Task: estimate the PBE+D3(BJ) result for antimony incorporated on the selenium sublattice (next to 3 Nb) in trigonal WNbS2Se2 (P3m1, no. 156) (substitution level 1/8).
Answer: density of states within about 0.4 eV of the Fermi level 0.341 states/eV per atom

Q: What does DFT (PBEsol) give for monoclinic MoW3GeSi7 (Cm, no. 8)?
A: The density of states within about 0.4 eV of the Fermi level is 0.140 states/eV per atom.

Q: What does DFT (PBE) give for vanadium incorporated on the titanium sublattice (site 1 of 2) in orthorhombic Ti3WO8 (Cmmm, no. 65) (substitution level 1/6)?
A: The density of states within about 0.4 eV of the Fermi level is 0.454 states/eV per atom, the spin polarisation near the Fermi level is 30.18 % and the net spin moment of the cell is 3.426 μB.

Task: estimate the DFT-LDA result for orthorhombic ScYB4 (Immm, no. 71).
Answer: density of states within about 0.4 eV of the Fermi level 0.321 states/eV per atom